Simulation summary

Compound; System; Method; Remark; ¹⁷O QCC (C_Q) [MHz]
a-InGaZnO4 (cooling rate 270 K/ps); "O atom (bonded to 1 Ga and 2 Zn; 3.28 Å from the defect) at an O vacancy holding one H (charge -1; as H on metal; the missing O was bonded to 1 In and 3 Zn; nearest metals In at 1.6 Å, In at 1.8 Å, Zn at 2.0 Å, Zn at 3.6 Å and In at 3.9 Å)"; LAK on r2SCAN geometries; "such values missed their lab check; a learned potential made the glass; metals trap two of the electrons, and in HSE06 such forms are almost never as stable as charge +1; includes a lasting rearrangement of the glass"; 4.12